When a shorted capacitor of polar (Pca21) Hf0.5Zr0.5O2 (001) between N-ended TiN(111) electrodes (8 cation planes thick, ordered alloy, rock-salt TiN strained to fit the film, abrupt single-domain model, polarization counted from cubic fluorite, with 1/2 H added for each outermost cation at its top interface, polarized toward the top interface, at the interface that the polarization points toward) is calculated with r2SCAN+rVV10 (remark: not checked against measurements; an electrode reconstructed; the film reconstructed here), the areal density of O-H bonds is 1.3 per nm², the shortest length of O-H bonds is 1.03 Å and the mean length of O-H bonds is 1.03 Å.